AlInMgO4 (11-20) (R3m, No. 160), 4.9 Å thick by PBEsol => E_vac − E_CBM 3.92 eV
TiTaSi4 (Amm2), neutral H interstitial, 30-atom cell by r2SCAN => DOS near E_F (about ±0.4 eV) 0.391 states/eV per atom
KLaTiO4 (P4/nmm), (100) surface, 7.6 Å film by HSE06 => valence band maximum below the vacuum level 5.53 eV
W2MoReS8, neutral S-on-W antisite defect in a sheet, supercell size: 36 atoms, reference: pure elements by PBEsol => E_f 3.92 eV
Zn3BeS4 (P-43m, No. 215) by PBE+U => theoretical band gap 2.75 eV
ordered AlSe0.5S0.5 (R3m, No. 160), 2D form, 3 layers thick by LDA (remark: doubtful) => E_vac − E_CBM 4.17 eV
Pb2Mg2Ba (100) (P4/nmm, No. 129), 7.4 Å thick by PBE => theoretical band gap 0.00 eV
Pt3Ag2 (C2/m), (001) surface, 9.0 Å film by r2SCAN => specific surface energy 1.32 J m-2